{"formula": "the aqueous cleavage of the Si-N bond of Si(NHSiH3)(NH2)2-NHSiH3 (a cluster model of silicon nitride) by HO2⁻ (keeping its O-O bond)", "case": "3 further explicit waters, etchant at 1 mol/L, an alternative to the lowest path found, associative path", "xc": "r2SCAN-D4/SMD//B3LYP-D4", "remark": "this method missed its lab check; ωB97M-V's Si-N barriers are far below those from measured etch rates", "Gibbs free energy barrier at 25 °C (largest rise from the reactants or any preceding minimum) [kJ mol⁻¹]": 51.3}
{"formula": "magnesium zinc selenide (MgZn₃Se₄)", "sg": "P4̄3m", "case": "As_Zn, ordered alloy", "xc": "HSE06 hybrid DFT", "remark": "a charge may not be stable", "highest stable charge state [e]": 2}
{"formula": "O vacancy near the Si(001)/SiO₂ boundary (model no. 3)", "case": "0.9 Å into the Si from interface 1, total charge 0, reaction: Si-Si + H2O → Si-OH + H-Si", "xc": "RPBE", "remark": "one path at one site in one model; the bonds that change differ from those named; the reactants have a lower arrangement; not checked against measurements", "forward barrier height [eV]": 0.47, "reaction energy ΔE_r (E_FS − E_IS) [eV]": -0.78}
{"formula": "Si(110), with one H on each top Si atom, then modified (H replaced by F: 0.8 per nm²)", "case": "recoil ejection of F from the surface, kick along the outward normal to the F atom, which has 1 F-Si bond to the surface and is outermost, 1.25 nm² cell at 0 K", "xc": "r2SCAN molecular dynamics", "remark": "not checked against measurements", "estimated outward kinetic energy of the ejected F atom after a recoil of 7.016 eV [eV]": 0.17, "estimated outward kinetic energy of the ejected F atom after a recoil of 8.423 eV [eV]": 1.89}
{"formula": "AlH(CH₃)F on the Al/Ru-terminated (110) surface of RuAl", "xc": "rev-vdW-DF2", "remark": "this method missed its lab check on binding energies; some starts fell apart, so it may be short-lived", "Gibbs free energy change on adsorption (harmonic) at 200 °C and 10 Pa [eV]": -1.46, "Gibbs free energy change on adsorption (harmonic) at 300 °C and 10 Pa [eV]": -1.20, "Gibbs free energy change on adsorption (harmonic) at 400 °C and 10 Pa [eV]": -0.94}
{"formula": "non-crystalline In–Ga–Zn oxide with [In]:[Ga]:[Zn] = 1:3:2", "case": "Ga atom (neighbours O at 1.82, 1.85 and 1.86 Å; nearest metal Ga at 3.04 Å; 1.83 Å from the defect) with the most spin in its sphere at an O vacancy with one H 3.6 Å away (charge 0; as H on metal; the missing O was bonded to 1 Ga and 3 Zn; the metals nearest to the vacant site are Zn at 1.4 Å, Ga at 1.8 Å, Ga at 3.2 Å, Zn at 3.4 Å and Ga at 3.6 Å)", "xc": "LAK on r2SCAN geometries", "remark": "not checked against measurements; a learned potential made the glass; the isotropic part lacks core polarization; this form is never the stable one in HSE06", "isotropic ⁶⁹Ga hyperfine interaction A_iso [MHz]": 1587, "⁶⁹Ga hyperfine tensor eigenvalue closest to zero [MHz]": 1516, "⁶⁹Ga HFC tensor principal value of intermediate magnitude [MHz]": 1520, "largest-magnitude ⁶⁹Ga A-tensor principal component [MHz]": 1725}
{"formula": "amorphous ternary oxide containing indium and zinc in a mole ratio of 1 to 2", "case": "In atom (bonded to 6 O at 2.16 to 2.27 Å), quenched sample no. 3, free of defects", "xc": "r2SCAN meta-GGA", "remark": "such values missed their lab check, which had only other elements; a learned potential made the glass", "¹¹⁵In nuclear quadrupole coupling constant (C_Q) [MHz]": 101, "EFG asymmetry parameter η": 0.84}
{"formula": "GaAs", "sg": "F-43m", "case": "O on As's site at the antiphase boundary on (110), after sliding sideways from the ideal structure, charge +1, relative to its site in the bulk", "xc": "r2SCAN (VASP)", "remark": "not checked against measurements; the reference site may not be converged; the charge may not stay on the guest", "E_site at d = 1.1 Å from the fault center (neighbors: 1 As, 3 Ga) [eV]": -0.053, "relative energy of the site adjacent to 4 gallium atoms at a distance of 3.0 Å from the middle of the fault [eV]": -0.237, "relative energy of the site adjacent to 4 gallium atoms at a distance of 5.0 Å from the middle of the fault [eV]": 0.002, "relative energy of the site adjacent to 4 gallium atoms at a distance of 7.0 Å from the middle of the fault [eV]": -0.094}